First-principles data

Within r2SCAN, substitutional Cl on the O site next to a missing O atom in m-zirconium(IV) oxide (net charge -1, at the O lattice position having 3 Zr atoms 2.05 to 2.16 Å away) (remark: such values missed their lab check, which had only other elements) is found to have an initial-state Zr 3d core-level binding energy shift relative to the pristine crystal for an atom 4.3 Å from the defect center (higher value of 2 inequivalent site types at that distance) of -0.33 eV and an initial-state Zr 3d BE shift vs. pristine bulk (one atom, 5.1 Å from defect center) of -0.49 eV.